Computed values

insertion channel of the gas-phase GeH<sub>2</sub> + BCl<sub>3</sub> reaction leading to BCl<sub>2</sub>GeH<sub>2</sub>Cl
functional: PW6B95-D3(BJ)//ωB97X-D3(BJ)
enthalpy change from reactants to products at 298 K: -142.2 kJ mol⁻¹

monoclinic hafnium(IV) oxide [P2<sub>1</sub>/c], Nb<sub>Hf</sub>–C<sub>O</sub> complex, most stable configuration of each charge state
functional: r2SCAN meta-GGA
remark: the supercell may bias an open shell's anisotropy; not checked against measurements
lowest principal value of the elastic dipole tensor for q = +2, E<sub>F</sub> = E<sub>VBM</sub> (positive = expansive): -2.5 eV
elastic dipole tensor, middle principal component, q = +2, E<sub>F</sub> at VBM, positive if the defect expands the lattice: 2.6 eV
largest elastic dipole eigenvalue at charge +2, Fermi energy at the valence-band maximum (positive if the lattice expands): 5.9 eV